cubic ordered AlSb0.75As0.25 in P-43m, Sn atom occupying an Al lattice site, alloy with an ordered atomic arrangement by r2SCAN+rVV10 (remark: this charge state isn't settled) -> Sn–As nearest-neighbour bond length for charge 0 2.78 Å, Sn displacement from the ideal lattice site, charge state 0 0.06 Å